Calculated properties

Calculations on Ca2MgAsP in Cmc21 with r2SCAN yield a field gradient Vzz (Mg) of 0.89 ×10²¹ V/m², a field gradient's asymmetry (Mg) of 0.54, a quadrupole coupling size (Mg) of 4.30 MHz, a highest NQR line (Mg) of 1.23 MHz, a field gradient Vzz (As) of 4.56 ×10²¹ V/m² and a field gradient's asymmetry (As) of 0.61.
Calculations on FrAl2F7 in P2/m with r2SCAN yield a distance to the next valence band of 0.11 eV.
With r2SCAN, we obtain for Sc4Pd5Pt in C2/m an elastic constant (C44) of 2.8 GPa, an elastic constant (C55) of 48.9 GPa, an elastic constant (C66) of 37.6 GPa, an elastic constant (C15) of 22.0 GPa, an elastic constant (C25) of -16.6 GPa and an elastic constant (C35) of -20.3 GPa.
Calculations on Ta3RuB7 in Cmcm with r2SCAN yield a formation energy of -0.6 eV per atom.
Calculations on K2H2Po in C2/c with HSE06 yield a computed least direct gap of 3.67 eV, a computed band gap with spin-orbit coupling of 3.03 eV and a computed least direct gap with spin-orbit coupling of 3.06 eV.
Calculations on Rb3Sr2UTe6 in C2/m with r2SCAN+rVV10 yield an electron effective mass of 4.30 electron masses.
Calculations on CrTi2Se4 in C2/m with r2SCAN yield a formation energy of -1.2 eV per atom.
Calculations on Nb3Ru4Zn in I4/mmm with r2SCAN yield a resistivity times mean free path along worst axis of 49.3 ×10⁻¹⁶ Ω m².
Calculations on CrHfSnO6 in P-31c with r2SCAN+U yield a mean spins with what they induce (Cr) of 2 μB.
With r2SCAN, we obtain for Cs2Rb2P2O7 in C2/m a mean Bader charge (Cs) of 0.88 e, a mean Bader charge (Rb) of 0.89 e, a mean Bader charge (P) of 3.84 e and a mean Bader charge (O) of -1.60 e.
With r2SCAN, we obtain for MnCoGe in Ima2 a states at the Fermi level per eV per atom of its element (Mn 3d) of 0.25, a states at the Fermi level per eV per atom of its element (Co 3d) of 0.37, a states at the Fermi level per eV per atom of its element (Ge 4s) of 0.029 and a states at the Fermi level per eV per atom of its element (Ge 4p) of 0.16.
With r2SCAN, we obtain for K2Ni2ZrS4 in P-1 an energy above hull of 23 meV/atom, a cohesive energy of 4.43 eV/atom and a density of 3.78 g/cm³.
Calculations on Li3Sc3HfS8 in R-3m with r2SCAN shifted to the HSE06 gap yield a computed onset above band gap of 0.93 eV, an onset of direct absorption at 10 per μm of 3.38 eV, a direct absorption at 589 nm of 0.00 per μm and an efficiency of an ideal solar cell 0.5 μm thick by direct absorption of 5.8 %.
With r2SCAN, we obtain for RhIrGaAl in P4mm a nearest neighbours (Rh–Ga) of 2.58 Å, a nearest neighbours (Rh–Al) of 2.59 Å and a nearest neighbours (Ir–Al) of 2.60 Å.
Calculations on In4IBr3 in Cmmm with r2SCAN+rVV10 yield a formation energy of -0.6 eV per atom.
With r2SCAN+U+rVV10, we obtain for Rb2CuCoBr6 in P-1 a magnetisation of 0.083 T.
With r2SCAN, we obtain for AgMgRhCl6 in P-31c an energy above hull of 10 meV/atom, a cohesive energy of 3.22 eV/atom and a density of 3.73 g/cm³.
With HSE06, we obtain for C8H5Mn2NO8 in P-1 a computed band gap of 2.3 eV.
Calculations on Fe6Ni5Ga in Immm with r2SCAN (remark: metallic, and in good metals electrons carry most of the heat) yield a bulk over shear modulus of 2.42, a longitudinal sound speed of 5.85 km/s, a transverse sound speed of 3.02 km/s, a mean sound speed of 3.38 km/s, a Debye temperature of 447 K and a minimum lattice thermal conductivity of 1.3 W/(m K).
With r2SCAN, we obtain for HfTa2Cr8Al in P3m1 a computed band gap of 0.0 eV.
Calculations on Cs2IrCl2F4 in I4/mmm with HSE06 yield a computed band gap of 1.9 eV.
With r2SCAN+U, we obtain for MnTi2NbO8 in Cmmm an electron mass (along b) of 9.4 m_e, an electron mass (along a) of 11 m_e and an electron mass (along c) of 18 m_e.
Calculations on C10H5F5Fe in P21/m with r2SCAN+rVV10 yield an electron mass (along a) of 0.87 m_e and an electron mass (along b) of 29 m_e.
Calculations on SrYGa3 in Cmcm with r2SCAN (remark: metallic, and in good metals electrons carry most of the heat) yield a bulk over shear modulus of 1.50, a longitudinal sound speed of 4.61 km/s, a transverse sound speed of 2.74 km/s, a mean sound speed of 3.03 km/s, a Debye temperature of 310 K and a minimum lattice thermal conductivity of 0.66 W/(m K).
Calculations on Ca3Ir3Zn in Cmcm with r2SCAN yield a mean interband ε2 from 800 to 2500 nm of 23.
With r2SCAN, we obtain for Sc3Ru2 in I4/mmm a bulk modulus of 103 GPa.
With r2SCAN, we obtain for Ni2RhPt3 in P4/mmm a formation energy of -0.1 eV per atom.
With r2SCAN, we obtain for Er2Co3Ge5 in C2/c a formation energy of -0.5 eV per atom.
Calculations on Mg6Ag2In in Immm with r2SCAN yield a plasma frequency of 4.80 eV, a rms Fermi velocity of 7.87 ×10⁵ m/s, a resistivity times mean free path of 17.8 ×10⁻¹⁶ Ω m², a lowest plasma frequency of 4.56 eV, a highest plasma frequency of 5.09 eV and a resistivity times mean free path along best axis of 16.0 ×10⁻¹⁶ Ω m².
With r2SCAN+U shifted to the HSE06 gap, we obtain for Mg3Fe2O5 in P-1 a refractive index at 589 nm (at 36° from c) of 1.92, a refractive index at 589 nm (at 53° from b) of 1.95 and a refractive index at 589 nm (at 23° from a) of 1.98.
Calculations on AgRhSe2 in P63/mmc with r2SCAN shifted to the HSE06 gap yield a refractive index at 589 nm (across c) of 4.63 and a refractive index at 589 nm (along c) of 3.68.
Calculations on TiTaN in P4/mmm with r2SCAN yield a formation energy of -1.2 eV per atom.